Calculations on an O vacancy with added NH near the interface of amorphous HfO2 on amorphous SiO2 (1.2 Å into the amorphous HfO2 from interface 1) with HISS (remark: one site in one model; a metastable level in HSE06; the passivant doesn't stay bonded at the defect; includes a wider rearrangement of the stack; its depth differs with its charge; the same calculation in HSE06 missed its lab check) yield a +2/+1 trap level above the valence band edge of amorphous HfO2 of 3.07 eV.
With DFT (r2SCAN), we obtain for V_O–H complex near the a-HfO2/a-Al2O3 interface (within non-crystalline Al2O3, 0.1 Å from interface no. 1) (remark: one site in one model; one charge is only metastable; the glass itself may hold the carrier; the same calculation in HSE06 missed its lab check) a +1/0 trap level above the valence band edge of amorphous HfO2 of 4.82 eV.